DFT results

Within DFT (r2SCAN), MnRu3 (0001) [P6_3/mmc, #194] is found to have an E_surf of 2.41 J m-2.